Computed values

Q: What does r2SCAN meta-GGA give for MgSr2BaSi2O8 (P-3m1, trigonal)?
A: The highest polar longitudinal optical phonon frequency is 1078 cm^-1.

Q: What does r2SCAN and r2SCAN+rVV10 give for SnGa4Se7 (Pc, monoclinic)?
A: The highest polar longitudinal optical phonon frequency is 296 cm^-1.

Q: What does r2SCAN meta-GGA give for BiAg3Y2S6 (C2/m, monoclinic)?
A: The highest polar longitudinal optical phonon frequency is 288 cm^-1.

Task: estimate the r2SCAN meta-GGA result for La2Mo3O12 (C2/c).
Answer: highest polar longitudinal optical phonon frequency 952 cm^-1

Task: estimate the r2SCAN and r2SCAN+rVV10 result for Al2Ba3S6 (C2/c, monoclinic).
Answer: highest polar longitudinal optical phonon frequency 521 cm^-1

Task: estimate the r2SCAN+U and HSE06 result for Fe4DyBaO7 (P1, triclinic).
Answer: highest polar longitudinal optical phonon frequency 649 cm^-1

Q: What does r2SCAN and r2SCAN+rVV10 give for Sr4OI6 (P6_3mc, hexagonal)?
A: The highest polar longitudinal optical phonon frequency is 369 cm^-1.

Q: What does r2SCAN and r2SCAN+rVV10 give for SnIn2MgAs4 (I-42m, tetragonal)?
A: The highest polar longitudinal optical phonon frequency is 304 cm^-1.